r2SCAN meta-GGA gives YAu2GaAl (P4/nmm) (-0.8% biaxial strain in the (001) plane) an average volume per atom of 19 Å³ per atom. DFT (PBEsol) gives TaNbCN (C2) a ΔHf of -0.9 eV atom⁻¹. r2SCAN meta-GGA gives Hf2Ag2ZnF14 (C2/m) (at 7.5 GPa) a density of 6.402 g/cm³, an average distance from each atom to its closest neighbor of 2.000 Å, a shortest F nearest-neighbour distance of 1.971 Å, a distance from fluorine to the furthest atom in its first coordination sphere of 2.079 Å and a ΔV/V0 of -12.77 %. revTPSS predicts that orthorhombic Cs1 Ga1 Se2 (Immm, No. 71) (at 8 GPa) has an optical transition energy (median) of 5.880 eV.